Computed values

Li<sub>3</sub>LaBi<sub>2</sub> in No. 164
functional: PBEsol
remark: doubtful: the gap is so narrow that the bands may be crossed or inverted
theoretical band gap: 0.09 eV

Sr<sub>2</sub>MnO<sub>3</sub> in No. 71, uniaxially strained by +0.5% along [010]
functional: r²SCAN
theoretical band gap: 0.00 eV